Simulation summary

Within DFT-LDA, Ti₃LiTe₆ (No. 162) is found to have a net magnetic moment of 0.00 μB per atom.
Within HSE06+D3, PbS2 (P-3m1) is found to have a net magnetic moment of 0.00 μB per atom.
ZrCuCsSe₃ (No. 63) was studied in r²SCAN, where its net magnetic moment equals 0.00 μB per atom.
Within r²SCAN, Mg2Ga5 (I4/mmm) is found to have a net magnetic moment of 0.00 μB per atom.
Within GGA-PBEsol, Sr2Cu2ZnO2S2 (I4/mmm) is found to have a net magnetic moment of 0.00 μB per atom.
Hf2AlN MAX phase (P63/mmc) was studied in GGA-PBEsol, where its net magnetic moment equals 0.00 μB per atom.
Within r2SCAN+rVV10, Bi₅Sr₈Cl (No. 82) is found to have a net magnetic moment of 0.00 μB per atom.
Sn₃NaSe₄ (No. 65) was studied in r2SCAN+rVV10, where its net magnetic moment equals 0.00 μB per atom.
hexagonal GaTe (P63/mmc) was studied in r2SCAN+rVV10, where its net magnetic moment equals 0.00 μB per atom.
Within r²SCAN, AlRh₃Mg₂ (No. 65) is found to have a net magnetic moment of 0.00 μB per atom.
VGaSe₂O₈ (No. 14) was studied in r2SCAN+U+rVV10, where its net magnetic moment equals 0.00 μB per atom.
BiGaTeO6 (P312) was studied in PBE0, where its net magnetic moment equals 0.00 μB per atom.